Compound, Space group, Theory, Calculated band gap [eV]
monoclinic Sn3Ca2Sr2GeN4, "Pm, #6", DFT (LDA), 0.00